According to HSE, Ir3Ga2Al in #123 (+1.5% biaxial strain in the (001) plane, other dimensions held) has a lowest optical phonon at the zone centre (negative if imaginary) of 67.66 cm⁻¹. At the r²SCAN+D3(BJ)+SOC level, Sc3SbTe2 in Immm shows a density of states within about 0.2 eV of the Fermi level of 0.618 states/eV per atom. At the HSE level, GdCuO2 in P63/mmc (at 4.5 GPa) (remark: without LO-TO splitting) shows a highest zone-center phonon of 753 cm-1. At the HSE level, Ni3PdZn4As4 in P-43m shows a volume of 15 Å³/atom.